Within RPBE on rescaled rev-vdW-DF2 geometries, S at a subsurface interstitial site of Si-terminated MnP-structured RhSi(011) (axes b < a < c, 1.3 S atoms/nm², most stable site up to 2.15 Å deep) (remark: the same calculation in rev-vdW-DF2 missed its lab check on pure metals; metastable, as a structure with a displaced host atom lies over 1 eV lower) is found to have a sulfur absorption energy from H2S gas with release of H2 gas (positive = endothermic) of 3.18 eV and an energy with respect to surface-adsorbed S of 3.69 eV. An N atom (bonded to 2 C and Sn; N-C 1.44 to 1.45 Å, N-Sn 2.08 Å) of intact adsorbed Sn(NMe2)4 on hydroxylated monoclinic HfO2(-111) surface (2.3 terminal OH/nm², 2.3 bridging OH/nm²) (coverage 0.76 per nm²) was studied in PBEsol ΔSCF on r2SCAN+rVV10 geometries (remark: not checked against measurements; at best metastable, as a reacted form is lower), where its shift in N 1s binding energy from that of N bonded to 2 C and Sn in tetrakis(dimethylamido)tin(IV) vapour equals -1.05 eV. An N atom (in C2H6N; bonded to 2 C, and to Ge of the surface) of the adsorbed product of the step Hf(NMe2)3* → Hf(NMe2)2* + NMe2* (earlier: Hf(NMe2)4 dissociates at its bond to NMe2) on clean Ge(100)-p(2×2) with buckled dimers (coverage 0.78 per nm²) was studied in HSE06 ΔSCF on r2SCAN+rVV10 geometries (remark: its lab check passed, but had no case like this; the product may have lower forms), where its N 1s binding energy (referenced to the vacuum level of the adsorbate-free surface, calibrated to one measured line) equals 402.69 eV. the reaction HCl* + O* → OH* + Cl* on Ni(111) was studied in harmonic transition-state theory on r2SCAN+rVV10//rev-vdW-DF2 (remark: the same calculation in rev-vdW-DF2 missed its lab check on barriers; the path may rise further; only an estimate, as no saddle converged), where its log10 of the forward rate coefficient in s⁻¹ per surface site at 200 °C, for unit coverages of the reactants equals 13.0, its log10 of the forward rate coefficient in s⁻¹ per surface site at 300 °C, for unit coverages of the reactants equals 12.7, its log10 of the forward rate coefficient in s⁻¹ per surface site at 400 °C, for unit coverages of the reactants equals 12.4 and its log10 of the backward rate constant in site⁻¹ s⁻¹ at 300 °C and unit coverages equals -1.5. the aqueous cleavage of the Si-O bond of Si-OH at a corner of the cage Si4O6, whose other corners bear H (a cluster model of SiO2) by OH⁻ (3 further explicit waters, etchant at 1 mol/L, associative path) was studied in ωB97M-V/SMD//B3LYP-D4 (remark: this method missed its lab check), where its G_rel of the product complex (25 °C, reference: infinitely separated reactants) equals -35.6 kJ mol⁻¹. V_Si near the Al2O3/4H-SiC(0001) interface (0.8 Å into the 4H-SiC from interface 1, the Si face, (0001), of 4H-SiC against Al2O3, at a site bonded to 3 C + 1 O) was studied in hybrid DFT (HSE06) (remark: one site in one model; a metastable level; the defect moves or rebonds away from this site; not converged with the cell's size; this method missed its lab check), where its vertical -3 → -4 trap level referenced to the VBM of 4H-SiC equals 1.91 eV, its reorganization energy in the final charge state, q = -3 → -4 equals 0.54 eV, its vertical -4 → -3 trap level referenced to the VBM of 4H-SiC equals 0.96 eV, its reorganization energy in the final charge state, q = -4 → -3 equals 0.41 eV and its ΔQ = (Σ mi ΔR_i²)^½ between charge states -3 and -4 equals 1.4 amu^½ Å. the decomposition of surface-bound CH3OH to surface-bound CH2OH and hydrogen adatom on Ir(100) was studied in optB88-vdW//rev-vdW-DF2 (remark: not checked against measurements), where its reaction energy with each species adsorbed separately equals -0.41 eV. Within DD-PBE0 on HSE06 geometries, the complex formed by an As dopant on a Si site and a Zr dopant on a Si site in quartz (silicon dioxide) in No. 154 (charge 0, spin 1/2, about C1 symmetry, nucleus: As with 4 O at 1.72 to 1.86 Å, part of the defect and with the most spin) (remark: this charge is never the stable one) is found to have a ⁷⁵As NQCC of -117 MHz and a local spin population from Voronoi analysis of 0.449 electrons. Within RPBE on rescaled r2SCAN geometries, a freestanding (100) thin film (t = 0.5 nm) of cubic Al2Sc in No. 227 (5 atomic layers, both faces Al-terminated, 300 K, current along the more conductive in-plane <110> axis) (remark: not checked against measurements) is found to have a conductance per unit width in the ballistic limit of 3.50 G₀/nm, an area-normalized ballistic conductance of 0.532 ×10¹⁵ S/m², a ballistic conductance per unit area normalised by its bulk value of 0.998 and a conductivity relative to bulk at the same constant relaxation time of 1.61. the reaction Rh(CH2CHCHCH2)(Cp)* → Rh(Cp)* + CH2CHCHCH2* on Rh(111) precovered with 10.2 O per nm² (1.57 nm² cell) was studied in RPBE//rev-vdW-DF2 (remark: an adsorbate's ring lies on the surface, and has nearly left its metal; DFT didn't follow the whole path; the reactant is unbound in this method, so this means little; the top lies below the separated reactants or products), where its activation energy (Ea) relative to the adsorbed reactant state equals -0.42 eV. A Zn atom (bonded to 4 O at 1.90 to 2.05 Å) in amorphous InZnO_x (In/Zn = 1/2) (defect-free, quenched sample 3) was studied in HSE06 on r2SCAN geometries (remark: such values missed their lab check; a learned potential made the glass), where its ⁶⁷Zn C_Q equals 21.3 MHz. The complex formed by a Zr dopant on an Al site and the N self-interstitial in aluminum nitride (AlN) (charge -1, spin 1/2, about C1 symmetry, nucleus: Al with 5 N at 1.93 to 2.01 Å, 3.76 Å from the atom with the most spin) was studied in hybrid DFT (HSE06) (remark: this charge is never the stable one), where its e²qQ/h of ²⁷Al equals 2.09 MHz, its quadrupolar asymmetry parameter ηQ equals 0.23, its local spin population from Voronoi analysis equals 0.017 electrons, its site-projected net spin of s character (PAW sphere) equals 0.001 electrons, its atomic p spin population ρp (PAW sphere) equals 0.007 electrons and its atomic d spin population ρd (PAW sphere) equals 0.007 electrons. *CH3CH2CH2C → *CH3CH2CHC + *H on the Al/Ru-terminated RuAl(110) facet was studied in RPBE//rev-vdW-DF2, where its activation energy (Ea) relative to the adsorbed reactant state equals 0.59 eV. perovskite CaTiO3 with K substituting for 2 Ca and 1 missing O per 8 formula units (lowest arrangement found, stress-free, space group Pm, pseudocubic axes a ≤ b ≤ c) was studied in DFT (LDA) (remark: the same calculation in r2SCAN+rVV10 missed its lab check; the perovskite cell's tilts and polarity may come from its cation order; the cell is polar, so this may be a frozen ferroelectric's response), where its a-axis soft-mode frequency equals 90 cm-1, its soft-mode frequency along the b axis equals 98 cm-1, its polar soft-mode frequency ωSM along c equals 71 cm-1, its fraction of the a-axis ionic permittivity due to the soft mode equals 0.18, its fractional soft-mode contribution to ε_ion along b equals 0.15 and its soft-mode dielectric strength normalised to the sum over all polar phonons (E ∥ c) equals 0.39. Within DFT (r2SCAN), an O atom (neighbours Ga at 1.79 Å (which has 3 O), Zn at 2.03 Å (4 O), In at 2.14 Å (3 O); 2.65 Å from the defect) at an O vacancy holding one H (charge 0; as H on metal; the missing O was bonded to 2 Ga and 1 Zn; nearest metals Ga at 1.8 Å, Ga at 1.8 Å, In at 3.0 Å, Zn at 3.1 Å and Zn at 4.0 Å) in InGaZnO4 in a low-density amorphous state at 5.24 g/cm³ (remark: a learned potential made the glass; this form is never the stable one in HSE06) is found to have a spin-up minus spin-down s-electron count in the atomic PAW sphere of 0.005 electrons and a p-electron spin moment of the atom within its PAW sphere of 0.051 electrons. The reaction Ge-Se + HF → Ge-F + H-Se of one molecule with one Ge-Se bond in non-crystalline GeSe (at one 2.37 Å bond picked for a low transition state, with the attacked Ge bonded to 2 Se and 2 Ge, and the leaving Se to 2 Ge at an angle of 113° to the bond) was studied in r2SCAN on r2SCAN+rVV10 geometries (remark: the same calculation in r2SCAN+rVV10 missed its lab check on reaction energies; a learned potential made the glass; the attacked bond doesn't fully break), where its ΔE_rxn (vs. free molecule + empty glass, negative = favourable) equals 0.27 eV.